| formula | symmetry | method | electron effective mass m* [m_0] |
|---|---|---|---|
| MnLi5OF5 | P-6m2 | r²SCAN+U | 0.86 |
| strontium iron nitride (SrFeN2) | P-1 | r²SCAN | 3.30 |
| ordered Rb0.5Na2.5P | Immm | r²SCAN+rVV10 | 0.15 |
| pyrochlore Pt2Y2O7 | - | r²SCAN | 1.20 |
| Sr2Na4GeP4 | Cc | r²SCAN+rVV10 | 0.30 |
| LaCuOS | P4/nmm | r²SCAN | 0.65 |
| Np3CmO8 | R-3m | r²SCAN | 4.60 |
| lithium zinc manganese oxide (Li4ZnMnO6) | C2 | r²SCAN+U | 3.80 |
| gallium selenide (GaSe2) | P-1 | r²SCAN+rVV10 | 0.53 |
| K3SbTe3 | P2_13 | r²SCAN+rVV10 | 5.20 |
| NaCuSe2 | Pnnm | r²SCAN | 0.67 |
| AlYbPO | Pmc2_1 | r²SCAN | 0.34 |
| aluminum phosphide (AlP) | P4_2/mnm | r²SCAN | 0.39 |
| potassium yttrium hafnium selenide (K2Y2HfSe6) | C2/m | r²SCAN+rVV10 | 0.65 |
| calcium thulium tantalum oxide (Ca2TmTaO6) | P2_1/c | r²SCAN | 1.10 |
| rubidium yttrium plutonium telluride (Rb3Y2PuTe6) | C2/m | r²SCAN+rVV10 | 15.00 |
| Ba2ScRuO6 | Fm-3m | r²SCAN | 0.79 |
| Bi3InTa4O16 | P1 | r²SCAN | 2.10 |
| barium lanthanum copper oxide (BaLaCuO4) | I4mm | r²SCAN | 3.10 |
| rubidium bismuth bromide (RbBi2Br7) | P-1 | r²SCAN+rVV10 | 1.60 |
| AgC3O4N | Pbca | r²SCAN | 7.30 |
| Ba7Sr5W4N16 | P21 | r²SCAN | 1.20 |
| K2Ag2NiCl6 | C2/m | r²SCAN+U+rVV10 | 9.60 |
| Zr(SO4)2·4H2O | Fddd | r²SCAN+rVV10 | 6.90 |
| KSrN3H6 | P2_1/c | r²SCAN | 0.47 |
| TbBaIO6 | P312 | r²SCAN | 0.61 |
| Cu2MoO4 | Fddd | r²SCAN | 0.84 |
| SbSCl | Pnma | r²SCAN+rVV10 | 0.65 |
| C4H16B10 | C2/c | r²SCAN+rVV10 | 1.40 |
| NbK3Br2Cl6 | C2/m | r²SCAN+rVV10 | 3.70 |
| CsZn4(BO3)(PO4)2 | P21/m | r²SCAN | 0.49 |
| VO3H | P2_1/m | r²SCAN+rVV10 | 3.20 |